## diamond (C), +3.38% shear strain between [001] and [110]
HISS results
remark: without LO-TO splitting
highest Γ-point phonon frequency: 1473 1/cm
experiment: unstrained C (diamond, Fd-3m): highest zone-centre phonon 1332 cm⁻¹ (single crystal, Raman)

## Pd7In (I4/mmm), +1% uniaxial strain along [100]
r²SCAN results
remark: without LO-TO splitting
highest Γ-point phonon frequency: 208 1/cm